1. Sr2FeRhO6 [P-6m2]: r²SCAN E_form -2.02 eV/atom